* Al2BaPt (space group Cmcm), (001)-oriented surface, 7.3 Å film: rev-vdW-DF2 work function 3.5 eV
* AcO6OsRb2 (space group Fm-3m), (110)-oriented surface, 12.3 Å film: PBEsol work function 3.5 eV
* FePdSi2Y (space group I-4m2), (100)-oriented surface, 5.9 Å film: PBEsol (remark: doubtful) work function 4.2 eV
* Ag2F5Zn (space group Cmcm), (001)-oriented surface, 10.6 Å film: LDA work function 7.3 eV
* AuCu (space group R-3m), (11-20) surface, 12.7 Å film: PBEsol work function 4.8 eV
* La4InGa3 (space group R-3m), (11-20) surface, 5.3 Å film: PBEsol (remark: doubtful: the cells may differ in a second way, such as a distortion that only some of them made, so their differences needn't come from the stated change) work function 2.9 eV
* LaMg2Y2 (space group Cmcm), (001)-oriented surface, 8.2 Å film: r²SCAN work function 3.4 eV
* CHfTeZr (space group P-3m1), (11-20)-oriented surface, 7.0 Å film: r²SCAN work function 4.0 eV